When Ag5CuGaSn (space group Pmm2) is calculated with PBE, the cell volume per atom is 17.7 Å³ per atom.
When orthorhombic WTiSi2 (space group #26) (+0.75% [010] uniaxial strain) is calculated with PET-OMat-S (machine-learned potential), the cell volume per atom is 14.5 Å³ per atom.
When cubic RbWO3 (space group #221) is calculated with PBEsol, the cell volume per atom is 12.4 Å³ per atom.
We ran revPBE on LuMg3 (space group Pm-3m) and found that its cell volume per atom is 25.0 Å³ per atom.